compound & symmetry & case & method & E$_{vac}$ − E$_{CBM}$ [eV] \\
\hline
rhombohedral double perovskite Ba$_2$BiSbO$_6$ & - & (10$\bar{1}$1)-oriented surface, half a plane of Bi termination above O, from the bulk band edges & hybrid DFT (HSE06) & 0.92 \\
K$_2$Cu(CO$_3$)$_2$ & Fdd2 & (0 1 0)-oriented surface, O termination above O, half a plane of C and KO, from the bulk band edges & hybrid DFT (HSE06) & 3.57 \\
Cd$_2$Ge$_2$AsP$_3$ & C2 & (1 1 $\bar{1}$)-oriented surface, CdP termination above Ge, from the bulk band edges & DFT (r2SCAN) & 4.24 \\
tetragonal BaO2 & I4/mmm & (105) surface, ending in half a plane of BaO2 over BaO2, from the bulk band edges & hybrid DFT (HSE06) & 0.89 \\
Gd3NbO7 & Cmcm & (110) surface, ending in half a plane of O over 3 O, from the bulk band edges & DFT (r2SCAN) & 3.58 \\
BaBi6O4(PO4)4 & P-1 & (010) surface, ending in half a plane of O over half a plane of O, P, half a plane of O and O, from the bulk band edges & hybrid DFT (HSE06) & 4.59 \\
nickel(II) chromate & Cmcm & (0 1 1)-oriented surface, 4 O termination above Cr, from the bulk band edges & hybrid DFT (HSE06) & 5.55 \\
CaCd$_2$P$_2$ & P$\bar{3}$m1 & (10$\bar{1}$1)-oriented surface, Cd termination above P, from the bulk band edges & hybrid DFT (HSE06) & 2.65 \\
MgAl$_4$O$_7$ & C2/c & (0 0 1)-oriented surface, O termination above 2 O, from the bulk band edges & hybrid DFT (HSE06) & 3.03 \\
Gd$_2$(C$_3$H$_2$O$_6$)$_3$·6H$_2$O & R32 & (0001)-oriented surface, Gd termination above 3 O, from the bulk band edges & hybrid DFT (HSE06) & 2.14 \\
SrTi(BO$_3$)$_2$ & R$\bar{3}$ & (01$\bar{1}$2)-oriented surface, half a plane of O termination above B, O, half a plane of O and SrTi, from the bulk band edges & DFT (r2SCAN) & 4.04 \\
BaMnP2O7 & P-1 & (01-1) surface, ending in O over O and Ba, from the bulk band edges & r²SCAN+U & 0.79 \\